LAK on r²SCAN geometries gives an O atom (bonded to 1 In and 3 Zn; 2.58 Å from the defect) at an O vacancy holding one H (charge -1; as H on metal; the missing O was bonded to 1 Ga and 2 Zn; nearest metals Ga at 1.6 Å, Zn at 2.4 Å, Zn at 2.8 Å, Zn at 3.3 Å and Ga at 3.3 Å) in InGaZnO4 in a low-density amorphous state at 5.53 g/cm³ (remark: such values missed their lab check; a learned potential made the glass; metals trap two of the electrons, and in HSE06 such forms are almost never as stable as charge +1; the sign means little, as η is near 1) a quadrupole coupling C_Q of ¹⁷O of -3.63 MHz.